Calculated properties

## CaPdBi [F-43m]
HSE06 hybrid DFT results
DOS within ~0.2 eV of EF: 0.575 states/eV per atom
⟨vF⟩: 6.001 10⁵ m/s